DFT results

bare Mo(110) slab, O atom (bonded to C, and to 2 Mo of the surface) of intact adsorbed HCHO, adsorbed at an areal density of 0.89/nm² by RPBE ΔSCF on r2SCAN+rVV10 geometries => O 1s core-level binding energy relative to E_F (calibrated against one experimental peak) 531.26 eV
OH- and H-passivated Ge(100)-2×1 (one of each per dimer, OH lining one side of the row and H the other), surface O atom (bonded to Ge, and to Si of the adsorbate; level with the adsorbate-free surface's top heavy atom) beside the adsorbed product of the step O-H* + Si2Cl6 → O-Si(SiCl3)Cl2* + HCl (SiCl3 = trichlorosilyl), adsorbed at an areal density of 0.78/nm² by PBEsol ΔSCF on r2SCAN+rVV10 geometries (remark: its lab check passed, but had no case like this; the product may have lower forms) => O 1s core ionization energy (relative to the vacuum level of the surface with no adsorbate, calibrated using one experimental peak) 536.09 eV